Within r²SCAN+rVV10, the reaction BCl3 → BCl2* + Cl* (dissociative adsorption) on bare Ru(0001) (1.01 nm² cell) is found to have a R(B-Cl) in the transition-state geometry, bond broken of 2.11 Å and a lower bound on the magnitude of the imaginary frequency at the transition state of 161 cm-1.